{"formula": "CHCCHCCCHCO on Ru(10-11)", "xc": "rev-vdW-DF2", "minimum adsorbate–surface C–Ru distance [angstrom]": 2.03, "minimum adsorbate–surface O–Ru distance [angstrom]": 2.09, "maximum C–C bond distance in the adsorbate [angstrom]": 1.45, "carbon–oxygen bond length in the adsorbate [angstrom]": 1.31}